Computed values

Q: What does revPBE give for NbAu7 (space group Im-3m, #229)?
A: The density of states within about 0.2 eV of the Fermi level is 1.488 states/eV per atom.

Q: What does DFT-r2SCAN give for Ta3Si (space group Pm-3n, #223) (on the lattice of Mo3Si)?
A: The density of states within about 0.2 eV of the Fermi level is 0.890 states/eV per atom.

Task: estimate the vdW-DF-C09 result for Ni3Cu4 (space group I4/mmm, #139).
Answer: density of states within about 0.2 eV of the Fermi level 0.904 states/eV per atom, spin polarisation near the Fermi level -39.70 % and largest spin moment on one atom 0.406 μB

Task: estimate the DFT (LDA) result for nickel selenide (space group P4_2/mmc, #131).
Answer: density of states within about 0.2 eV of the Fermi level 0.528 states/eV per atom and mean Fermi velocity 2.239 10⁵ m/s